Simulation summary

amorphous InGaZnO$_{4}$ quenched at 270 K/ps, In atom (bonded to 5 O; 3.44 Å from the defect) at interstitial H (charge +1; as a hydroxyl; nearest metals Ga at 2.5 Å, Zn at 2.5 Å, Ga at 2.7 Å, Ga at 3.4 Å and In at 3.4 Å) by LAK on r²SCAN geometries (remark: such values missed their lab check, which had only other elements; a learned potential made the glass) -> quadrupole coupling C_Q of ¹¹⁵In 182 MHz